[SevenNet-l3i5 (machine-learned potential)] AuVS2 (#166): wavenumber of the lowest-lying optical phonon at the Brillouin zone centre (negative if imaginary) = 62.18 cm⁻¹
[DFT (PBEsol)] Sn3Te2Se (#155): wavenumber of the lowest-lying optical phonon at the Brillouin zone centre (negative if imaginary) = -69.87 cm⁻¹